DFT results

Q: What does DFT (r2SCAN) give for tetragonal ScIn2AlN4 (space group P4/mmm, tetragonal)?
A: The volume is 11.5 Å³ per atom.

Task: estimate the DFT (PBEsol) result for Cs2LiLuI6 (space group P4/mmm) (P4/mmm order with 33% unlike pairs).
Answer: volume 41.9 Å³ per atom